Task: estimate the G0W0@ωB97X-D3(BJ)//ωB97X-D3(BJ) result for gaseous NiCl2(cod) (name: dichloro(1,5-cyclooctadiene)nickel) (remark: not checked against measurements).
Answer: ionisation energy of occupied level 25, counted from the highest, degenerate levels grouped 14.1 eV, ionisation energy of occupied level 26, counted from the highest, degenerate levels grouped 14.3 eV, ionisation energy of occupied level 27, counted from the highest, degenerate levels grouped 14.5 eV, ionisation energy of occupied level 28, counted from the highest, degenerate levels grouped 14.8 eV, ionisation energy of occupied level 29, counted from the highest, degenerate levels grouped 15.0 eV and ionisation energy of occupied level 30, counted from the highest, degenerate levels grouped 15.1 eV

Q: What does HSE06 ΔSCF on r²SCAN geometries give for an In atom (neighbours O at 2.09, 2.09, 2.25 and 2.34 Å; H at 1.74 Å; nearest metal Zn at 3.03 Å; 1.74 Å from the defect) at two interstitial H from a split H2 (charge 0; as one H on metal and a hydroxyl; the metals nearest to either H are In at 1.7 Å, Zn at 2.4 Å, Zn at 2.4 Å, In at 2.8 Å and Zn at 3.4 Å) in a-InGaZnO4 (low density, 4.75 g/cc) (remark: not checked against measurements; a learned potential made the glass; the structure isn't a minimum in HSE06)?
A: The In 3d core-level shift (CLS) from the mean In binding energy in the pristine film is -0.08 eV.